formula; symmetry; method; remark; ΔE_f [eV/atom]
GeSiC2; R3m; optB88-vdW; doubtful: it includes the strain energy of another functional's geometry; 0.03
NaAg2PS4; I-42m; DFT (LDA); -; -0.50
TaMoCo2; Cmmm; DFT (PBEsol); -; -0.04
Pt-Li-Zn compound Pt2LiZn; P4/mmm; DFT (r2SCAN); -; -0.60